* CoMg₄ [I4/m], neutral Co vacancy, 60-atom cell, Co-rich growth conditions: DFT-r2SCAN (remark: doubtful: the cells may be in different spin or electronic states, so their differences needn't come from the stated change) formation energy E_f -1.25 eV
* AgLaMg₂ [F4̄3m], neutral Ag vacancy, 64-atom simulation cell, with respect to the elemental phases: DFT-PBEsol formation energy E_f 1.53 eV
* ordered Zr₀.₇₅Ti₀.₂₅N [Cmmm], neutral N vacancy (next to 1 Ti and 5 Zr), 32-atom simulation cell, with respect to the elemental phases: DFT-r2SCAN formation energy E_f 3.48 eV
* Cs4Au2AsSb [Amm2], neutral As-on-Sb antisite, 32-atom cell, from the pure elements: TM (remark: doubtful: it includes the strain energy of another functional's geometry) formation energy E_f 0.18 eV
* Al₂GaAs₂Sb [Imm2], neutral Al-on-Sb antisite defect, 30-atom simulation cell, with respect to the elemental phases: DFT-PBEsol formation energy E_f 2.26 eV
* Al₃FeTi₃Si₂ [P31m], neutral Si vacancy, 27-atom simulation cell, with respect to the elemental phases: DFT-HSE06 (remark: doubtful: it includes the strain energy of another functional's geometry) formation energy E_f 2.35 eV
* Ti4GaAlN2 [P-6m2], neutral O interstitial, 32-atom cell, from the pure elements: DFT-HSE06 (remark: doubtful: it includes the strain energy of another functional's geometry) formation energy E_f -3.14 eV
* NbZrTe₄ [P3̄m1], neutral H in an interstitial position, 24-atom simulation cell, with respect to the elemental phases: HSE06+D3(BJ) (remark: doubtful: it includes the strain energy of another functional's geometry) formation energy E_f -0.32 eV
* ZnAg₁₁Ca [P1̄], neutral Ag vacancy (next to 9 Ag, 2 Ca and 1 Zn), 26-atom simulation cell, with respect to the elemental phases: BEEF-vdW (remark: doubtful: it includes the strain energy of another functional's geometry) formation energy E_f 0.47 eV
* Ti₃Te [Pm3̄n], neutral B in an interstitial position, 32-atom cell, Ti-rich growth conditions: PET-OMat-S (machine-learned potential) formation energy E_f 1.57 eV
* Cd₅Mg₂STe₆ [Cm], neutral Mg-on-Cd antisite defect (site 1 of 5), 28-atom simulation cell, with respect to the elemental phases: SevenNet-l3i5 (machine-learned potential) formation energy E_f -1.05 eV
* ordered Sn₀.₃₇₅Ge₀.₆₂₅ [Pmm2], neutral Sn vacancy (site 2 of 3), 32-atom cell, Sn-rich growth conditions: SCAN+rVV10 (remark: doubtful: it includes the strain energy of another functional's geometry) formation energy E_f 1.78 eV
* Pt₂BaAs₂ [I4/mmm], neutral Pt vacancy, 25-atom simulation cell, with respect to the elemental phases: DFT-r2SCAN formation energy E_f 1.15 eV
* Ag₈Ir [I4/mmm], neutral Ag vacancy (next to 11 Ag and 1 Ir), 27-atom cell, Ir-rich growth conditions: DFT-PBEsol formation energy E_f 1.39 eV
* HfNb3C2N2 [Cm], neutral C vacancy (next to 2 Hf and 4 Nb), 32-atom cell, from the pure elements: PET-OMat-S (machine-learned potential) formation energy E_f 0.96 eV
* MoTaTi₂Si₄ [Pmm2], neutral Mo vacancy, 32-atom simulation cell, with respect to the elemental phases: DFT-PBEsol formation energy E_f 2.27 eV
* TiNb₂HfO₈ [C2], neutral Nb vacancy, 36-atom simulation cell, with respect to the elemental phases: DFT-HSE06 (remark: doubtful: it includes the strain energy of another functional's geometry) formation energy E_f 1.88 eV
* ordered ZnSe₀.₂₅Te₀.₇₅ [Pmm2], neutral Te vacancy (site 1 of 2), 32-atom simulation cell, with respect to the elemental phases: WC (remark: doubtful: it includes the strain energy of another functional's geometry) formation energy E_f 3.23 eV
* W₂SSe₂Te [P3m1], neutral W vacancy (next to 3 Se and 3 Te), 24-atom simulation cell, with respect to the elemental phases: r²SCAN+D3(BJ) formation energy E_f 3.19 eV
* Sr₂TeBr₂ [R3̄m], neutral H in an interstitial position, 35-atom simulation cell, with respect to the elemental phases: HSE06+D3(BJ) (remark: doubtful: it includes the strain energy of another functional's geometry) formation energy E_f 1.80 eV
* CrSr₂BaF₈ [P1̄], neutral Ba-on-Sr antisite defect, 36-atom simulation cell, with respect to the elemental phases: DFT-r2SCAN formation energy E_f 0.22 eV
* SnGa₃Ba₂ [Pmm2], neutral Ba vacancy (next to 10 Ga and 2 Sn), 24-atom simulation cell, with respect to the elemental phases: PET-OMAD-S (machine-learned potential) formation energy E_f 2.40 eV
* MnFe3B4 [Pmm2], neutral O interstitial, 32-atom cell, from the pure elements: r²SCAN+rVV10 (remark: doubtful: it includes the strain energy of another functional's geometry) formation energy E_f 3.55 eV
* Mo4NiCuAl10 [Pmmm], neutral Al vacancy (next to 8 Al and 4 Mo), 32-atom cell, from the pure elements: DFT-PBEsol formation energy E_f 2.49 eV
* ZnKB₃O₆ [P1̄], neutral O vacancy (site 4 of 6), 44-atom simulation cell, with respect to the elemental phases: DFT (LDA) (remark: doubtful: it includes the strain energy of another functional's geometry) formation energy E_f 6.41 eV
* BiInMg [Pnma], neutral In-on-Bi antisite defect, 24-atom simulation cell, with respect to the elemental phases: DFT-PBEsol formation energy E_f 0.55 eV
* PbN2S2 [P212121], neutral N vacancy (1-fold site), 40-atom cell, from the pure elements: DFT-HSE06 (remark: doubtful: it includes the strain energy of another functional's geometry) formation energy E_f -0.19 eV
* Ga₂Pt₂Ba [P4/nmm], neutral Ga vacancy (5-fold site), 30-atom simulation cell, with respect to the elemental phases: DFT-r2SCAN formation energy E_f 1.66 eV
* Ga₂MnS₃Te [P1], neutral Ga vacancy (site 1 of 2), 35-atom simulation cell, with respect to the elemental phases: MACE-MPA-0 (machine-learned potential) formation energy E_f 2.32 eV
* Sc3Fe4Ge2Si2 [Immm], neutral Sc-on-Ge antisite, 33-atom cell, from the pure elements: DFT-r2SCAN (remark: not the ground state) formation energy E_f 2.53 eV
* WNbTe₄ [P3̄m1], neutral Te vacancy (site 4 of 4), 48-atom simulation cell, with respect to the elemental phases: rev-vdW-DF2 (remark: doubtful: it includes the strain energy of another functional's geometry) formation energy E_f 1.96 eV
* Al₂GaBAs₄ [R3m], neutral Al-on-As antisite defect (next to 1 Al and 3 B), 32-atom simulation cell, with respect to the elemental phases: MACE-MPA-0 (machine-learned potential) formation energy E_f 0.54 eV